Calculated properties

## Ti3Ru8Al5 in I4mm, Zn substituting for Al (site 1 of 5), 1 in 10
HSE06 hybrid DFT results
substitution energy: 2.16 eV

## Co2PtNi8(100) surface in C2/m, t_film = 12.3 Å
DFT (PBEsol) results
surface energy: 3.02 J/m2

## TaVSi(100) surface in P4/nmm, t_film = 5.3 Å
r²SCAN+SOC results
work function: 4.48 eV

## Al6C3N2 in R-3m, Mn-for-Al substitution (Mn_Al) (next to 1 C and 3 N), substituted fraction x = 1/24
DFT (PBEsol) results
net spin moment of the cell: 3.999 μB
largest spin moment on one atom: 3.220 μB